Computed values

reaction Ru(C6H6)(chd)* → Ru(cyclo[CH2CHCHCHCHCH])(C6H6)* + H* on Ru(10-11), chd: 1,3-cyclohexadiene
functional: optB88-vdW//rev-vdW-DF2
remark: this method puts whole depositions too far uphill; an adsorbate's ring lies on the surface, and has nearly left its metal
ΔrE for separately adsorbed species: -3.38 eV